DFT results

According to r2SCAN+rVV10, the reaction Cl* + H* → HCl(g) (recombinative desorption) at two bonded surface atoms (Ga-Cl and Sb-H) on otherwise clean GaSb(110) (1.58 nm² cell) has a d(Cl–H) at the TS (bond formed) of 1.66 angstrom, a transition-state interatomic distance of the Sb–H bond broken in the reaction of 2.00 angstrom, a transition-state interatomic distance of the Ga–Cl bond broken in the reaction of 2.43 angstrom and a lower bound on ν‡ (imaginary mode, absolute value) of 651 cm⁻¹.